DFT results

We ran ωB97M-V//r2SCAN+rVV10 on the reaction OH* + OctPO3H2 → C8H18O3P* + H2O (with further changes of bonds; OctPO3H2 = octylphosphonic acid) on a-HfO2 with an OH site density of 6.7 sites/nm² (2.39 nm² of surface per supercell) (remark: not checked against measurements; one patch of a glass that a learned potential made; the gaseous product is hardly bound there) and found that its reaction energy to the adsorbed products, relative to the separated reactants is -2.25 eV.